First-principles data

According to r2SCAN, Pd2Pt (P-3m1) has an a-axis lattice constant of 2.761 angstrom, a c of 6.816 angstrom, a ρ of 15.05 g cm⁻³, a mean nearest-neighbor separation of 2.757 angstrom, a d_min(Pd–first shell) of 2.755 angstrom and a maximum distance from Pd to its first-shell neighbors of 2.786 angstrom.